* O vacancy with 2 added H atoms near the amorphous Al₂O₃/amorphous InGaZn₄O₇ interface, 0.2 Å deep in a-InGaZn₄O₇, measured from interface 2: HSE (remark: one site in one model; a metastable level; includes a wider rearrangement of the stack; this method missed its lab check) Et − Ev (+1/0), a-InGaZn₄O₇ 2.08 eV